## clean (110)-oriented GaAs surface, C atom (bonded to 2 H, C and Al; one of 2 alike) of intact adsorbed AlEt3, adsorbate coverage of 0.74 per nm²
PBEsol ΔSCF on r²SCAN+rVV10 geometries results
remark: its lab check passed, but had no case like this; partly dissociated, with a bond stretched by over 18%
C 1s core ionization energy (relative to the vacuum level of the surface with no adsorbate, calibrated using one experimental peak): 288.61 eV

## bimolecular gas-phase exchange BBr3 + BCl3 → BBr2Cl + BBrCl2
transition-state theory with Eckart tunneling on PBE0-D3(BJ)//ωB97X-D3(BJ) results
remark: not checked against measurements
log₁₀ of the second-order rate constant (cm³ molecule⁻¹ s⁻¹) in the infinite-pressure limit at 100 °C: -22.2
log₁₀ of the second-order rate constant (cm³ molecule⁻¹ s⁻¹) in the infinite-pressure limit at 200 °C: -20.6
log₁₀ of the second-order rate constant (cm³ molecule⁻¹ s⁻¹) in the infinite-pressure limit at 300 °C: -19.5
log₁₀ of the second-order rate constant (cm³ molecule⁻¹ s⁻¹) in the infinite-pressure limit at 400 °C: -18.7

## polar orthorhombic (Pca21) ZrO2 with Mg on 3.12% of the cation sites and Nb on 6.25% of the cation sites, stress-free boundary conditions, one quasirandom Zr29Nb2MgO64 simulation cell, whole-cell polarization switching that swaps polar and spacer layers
LDA results
remark: not checked against measurements
energy of the switched state relative to the initial state, with the dopant sites unchanged: -1.3 meV per formula unit
half the switched polarization along c: 56.5 μC cm⁻²

## bilayer of SnSSe (Se-Sn-S from the bottom) on GaSe sliding from AbbA BcA to AbbA CaB stacking, site letters run upward, cations lowercase and anions uppercase, layers constrained to equal in-plane lattice constants
LDA results
remark: not checked against measurements
in-plane lattice constant: 3.702 angstrom
change in the electrostatic potential offset (upper vacuum plateau minus lower): 79.1 mV
switchable P_2D (half the absolute change in vertical dipole per area): 0.350 pC/m
energy barrier for interlayer sliding away from AbbA BcA stacking: 18.74 meV per unit cell
sliding barrier per area (out of AbbA BcA stacking): 1.579 meV/Å²
sliding energy barrier from AbbA CaB stacking: 12.52 meV per unit cell

## hexagonal La2O3 (space group P-3m1), vanadium (V, which isn't a vacancy) on La's site, net spin 0 μB at charge +2 and 1 μB at charge +1
HISS results
remark: the host also self-traps holes; such barriers missed their lab check, and real ones can be far lower
classical activation energy for hole capture at charge +1, from the CC diagram: 0.21 eV
ΔEb for h⁺ capture (Marcus), initial charge state +1: 0.18 eV

## Ta2N (space group P-31m), Mg interstitial
r²SCAN results
remark: not checked against measurements
solution energy of Mg relative to bulk Mg: 8.21 eV

## Si(100)-(2×1), with one NH2 and one H on each dimer, and every NH2 on the same side of the row, surface Si atom (bonded to H and 2 Si, and to F of the adsorbate; 1.6 Å below the adsorbate-free surface's top heavy atom) beside reacted SF6 (split into F4S (with no bond to the surface) and 2 × F (on Si)), coverage 0.85 per nm²
HSE06 ΔSCF on r²SCAN+rVV10 geometries results
remark: its lab check passed, but had no case like this; other products may be lower
Si 2p3/2 core ionization energy (relative to the vacuum level of the surface with no adsorbate, calibrated using one experimental peak): 104.79 eV
Si 2p3/2 relative binding energy (substrate line set to zero): 1.44 eV

## a-Ga-Zn-O (cation ratio Ga:Zn = 1:2), Ga atom (bonded to 4 O; 3.88 Å from the defect) at interstitial H (charge +1; as a hydroxyl; nearest metals Zn at 2.3 Å, Zn at 2.4 Å, Ga at 2.5 Å, Zn at 2.8 Å and Zn at 3.0 Å)
HSE06 on r²SCAN geometries results
remark: such values missed their lab check; a learned potential made the glass
⁷¹Ga quadrupolar coupling constant C_Q: -18.9 MHz

## amorphous Ga2O3 (a-Ga2O3), O atom (of a hydroxyl; neighbours Ga at 1.87 Å (which has 4 O), Ga at 1.98 Å (5 O); H at 0.983 Å; 0.98 Å from the defect) at interstitial H (charge +1; as a hydroxyl; nearest metals Ga at 2.4 Å, Ga at 2.5 Å, Ga at 2.8 Å, Ga at 3.0 Å and Ga at 3.1 Å), convolved with a 1 eV broadening function, energies calibrated on the observed peak of ZnO
r²SCAN with a full core hole results
remark: not checked against measurements; a learned potential made the glass; includes a lasting rearrangement of the glass
maximum cross-section σ_max of the 1st of 3 O K-edge absorption peaks: 1.32 Mb
σ_peak (O K-edge, 2nd of 3 peaks): 1.30 Mb
O K-edge absorption cross section at the 3rd of 3 peaks: 0.49 Mb

## H-terminated 4H-SiC(0001) (one H per surface Si atom), etch step (*C)3Si• + NF3(g) → (*C)3SiF + NF2(g) (the dangling bond taking F from NF3), 0.98 nm² supercell
r²SCAN+rVV10 results
remark: on the hexagonally stacked one of this polytype's two terraces
vacuum-referenced energy of the slab's highest occupied state after reaction and desorption of any volatile product: -6.31 eV
E_LUMO − E_vac of the slab (after the step, any gaseous product desorbed): -3.49 eV
dipole moment change Δμz per cell (z pointing out of the surface, after minus before the step, any volatile product removed): -0.10 e Å

## bare diamond(100), with symmetric dimers (2×1), Cl atom (in C2H6ClSi; bonded to Si) of reacted SiMe3Cl (split into C2H6ClSi (on C) and CH3 (on C)), coverage 0.99 per nm²
r²SCAN+rVV10 results
remark: other products may be lower
bond distance R(Cl–Si): 2.09 angstrom
height above the topmost non-hydrogen atom of the adsorbate-free surface: 2.2 angstrom

## dissociation of adsorbed NiCl2 into NiCl* and Cl* on Ni-terminated δ-Ni2Si(100) (lattice parameters b < a < c) bearing 13.4 Si atoms per nm², 1.05 nm² surface supercell
RPBE//rev-vdW-DF2 results
remark: the surface itself rearranges; the saddle is mainly another motion than the bond's breaking
Ea of the reverse step, with the products adsorbed apart as the reference: 1.02 eV